We ran r2SCAN meta-GGA on the Au-Zn compound Au3Zn13 in Amm2 and found that its CIE 1976 lightness is 94, its CIELAB red-green coordinate a* is -1, its CIE b* is 3 and its CIE 1976 a,b chroma is 3.

We ran r2SCAN meta-GGA on the magnesium germanide Mg5Ge3 in I4/mcm and found that its CIE 1976 lightness is 80, its CIELAB red-green coordinate a* is 3, its CIE b* is -6 and its CIE 1976 a,b chroma is 7.

When SrRhSb in P21/c is calculated with r2SCAN+rVV10, the CIE 1976 lightness is 74, the CIELAB red-green coordinate a* is 1, the CIE b* is 5 and the CIE 1976 a,b chroma is 6.

When the barium copper indium nitride Ba8Cu3In4N5 in Immm is calculated with r2SCAN+rVV10, the CIE 1976 lightness is 69, the CIELAB red-green coordinate a* is -1, the CIE b* is 1 and the CIE 1976 a,b chroma is 2.

We ran r2SCAN meta-GGA on Ag5Au2In in Pbam and found that its CIE 1976 lightness is 92, its CIELAB red-green coordinate a* is -1, its CIE b* is 3 and its CIE 1976 a,b chroma is 3.

We ran r2SCAN meta-GGA on the chromium cobalt boride Cr2CoB2 in Cmmm and found that its CIE 1976 lightness is 78, its CIELAB red-green coordinate a* is -1, its CIE b* is 2 and its CIE 1976 a,b chroma is 2.

When TiNi12Si3 in P4/mmm is calculated with r2SCAN meta-GGA, the CIE 1976 lightness is 84, the CIELAB red-green coordinate a* is 1, the CIE b* is 5 and the CIE 1976 a,b chroma is 5.

We ran r2SCAN meta-GGA on the platinum tin germanide Pt3Sn2Ge2 in C2/m and found that its CIE 1976 lightness is 79, its CIELAB red-green coordinate a* is 1, its CIE b* is 2 and its CIE 1976 a,b chroma is 2.

When the scandium carbide Sc2C in Fd-3m is calculated with r2SCAN meta-GGA, the CIE 1976 lightness is 74, the CIELAB red-green coordinate a* is -2, the CIE b* is 28 and the CIE 1976 a,b chroma is 28.

We ran r2SCAN+rVV10 on the cesium palladium telluride CsPdTe in C2/m and found that its CIE 1976 lightness is 49, its CIELAB red-green coordinate a* is 15, its CIE b* is -8 and its CIE 1976 a,b chroma is 17.

We ran r2SCAN meta-GGA on the Ta-Nb-V compound TaNb3V8 in P3m1 and found that its CIE 1976 lightness is 84, its CIELAB red-green coordinate a* is -2, its CIE b* is 3 and its CIE 1976 a,b chroma is 4.

We ran r2SCAN meta-GGA on the platinum gallium germanide PtGaGe in F-43m and found that its CIE 1976 lightness is 78, its CIELAB red-green coordinate a* is 5, its CIE b* is 3 and its CIE 1976 a,b chroma is 5.

When the Ru-Rh-Pd compound RuRhPd2 in R3m is calculated with r2SCAN meta-GGA, the CIE 1976 lightness is 88, the CIELAB red-green coordinate a* is 0.00, the CIE b* is 2 and the CIE 1976 a,b chroma is 2.

We ran r2SCAN meta-GGA on the Cu-Au-Zn compound Cu5Au4Zn in C2/m and found that its CIE 1976 lightness is 84, its CIELAB red-green coordinate a* is 3, its CIE b* is 13 and its CIE 1976 a,b chroma is 14.

When the Mn-Ni-Al compound MnNi6Al in P4/mmm is calculated with r2SCAN meta-GGA, the CIE 1976 lightness is 84, the CIELAB red-green coordinate a* is -3, the CIE b* is 5 and the CIE 1976 a,b chroma is 5.

When the Sr-Pd-Ga compound Sr3Pd2Ga4 in C2/m is calculated with r2SCAN meta-GGA, the CIE 1976 lightness is 83, the CIELAB red-green coordinate a* is -1, the CIE b* is 9 and the CIE 1976 a,b chroma is 10.

We ran r2SCAN meta-GGA on MgAg2ZnGa in P3m1 and found that its CIE 1976 lightness is 82, its CIELAB red-green coordinate a* is -1, its CIE b* is -7 and its CIE 1976 a,b chroma is 7.

When Ba3Al11 in Immm is calculated with r2SCAN meta-GGA, the CIE 1976 lightness is 84, the CIELAB red-green coordinate a* is 0.00, the CIE b* is -1 and the CIE 1976 a,b chroma is 1.

We ran r2SCAN meta-GGA on ScZn2Si in P4/mmm and found that its CIE 1976 lightness is 83, its CIELAB red-green coordinate a* is -2, its CIE b* is 0.00 and its CIE 1976 a,b chroma is 2.

We ran r2SCAN meta-GGA on the barium bismuth hafnium oxide Ba2BiHfO6 in I4/m and found that its CIE 1976 lightness is 50, its CIELAB red-green coordinate a* is -13, its CIE b* is 21 and its CIE 1976 a,b chroma is 25.

We ran r2SCAN meta-GGA on CaYZn4 in Immm and found that its CIE 1976 lightness is 85, its CIELAB red-green coordinate a* is -4, its CIE b* is 13 and its CIE 1976 a,b chroma is 13.

When the Ba-Au-Ga-Sn compound Ba2Au4Ga3Sn in P-4m2 is calculated with r2SCAN meta-GGA, the CIE 1976 lightness is 85, the CIELAB red-green coordinate a* is -1, the CIE b* is 5 and the CIE 1976 a,b chroma is 5.

When the La-Pd-Au compound LaPd4Au2 in I4/mmm is calculated with r2SCAN meta-GGA, the CIE 1976 lightness is 77, the CIELAB red-green coordinate a* is 1, the CIE b* is 3 and the CIE 1976 a,b chroma is 3.

When the Au-Ga-Al compound Au2Ga2Al in P6_3/mmc is calculated with r2SCAN meta-GGA, the CIE 1976 lightness is 82, the CIELAB red-green coordinate a* is -1, the CIE b* is -6 and the CIE 1976 a,b chroma is 6.